{"compound": "bare Mo(110)", "system": "inhibitor layer of hexamethyldisilazane (bound by SiMe3(NHSiMe3) → SiC3H10N* + SiC3H9*), 1.54 nm² cell, 0.7 molecules per nm²", "method": "r²SCAN+rVV10", "work function [eV]": 3.80}